First-principles data

Sr2YSb3Te8 in C2/m, no. 12 was studied in r2SCAN+rVV10, where its ε(0) equals 64.4. Ba3ZrS5 in P4/mmm was studied in r2SCAN+rVV10, where its ε(0) equals 34.0. Within HSE06, sulfate of potash magnesia in P2_13, no. 198 is found to have an ε(0) of 7.2. Within r²SCAN, Al2SiO5 in Cmc2_1, no. 36 is found to have an ε(0) of 5.3. Experimentally, Al2SiO5 (sillimanite, Pnma) has a static permittivity of 4.8 (radio frequency). Within HSE06, LiNbO3 in P63 is found to have an ε(0) of 28.3. Experimentally, LiNbO3 (R3c) has a static permittivity of 28 (single crystal, 298 K, component along modulating field). CsPaI6 in R-3m, no. 166 was studied in r2SCAN+rVV10, where its ε(0) equals 7.4. MgGaAsTe in Pca21 was studied in r2SCAN+rVV10, where its ε(0) equals 10.3. lithium azide in C2/m, no. 12 was studied in r2SCANh, where its ε(0) equals 9.4.